DFT results

r2SCAN with HSE06 band edges run on Ca4P6O19 (space group P-1), Y on Ca's site, site 2i at 0.1 0.65 0.33 finished: ε(+1/−1) − E_v = 4.39 eV, E_c − ε(+1/−1) = 3.05 eV
hybrid DFT (HSE06) run on zinc-blende ZnS, complex of a hydrogen interstitial and a vacant sulfur site finished: metastable ε(+3/+2) − E_v = 1.70 eV, metastable E_c − ε(+3/+2) = 1.67 eV, metastable ε(+1/0) − E_v = 2.89 eV, metastable donor ionization energy (+1/0) = 0.48 eV, metastable acceptor ionization energy (0/−1) = 2.18 eV, metastable E_c − ε(0/−1) = 1.19 eV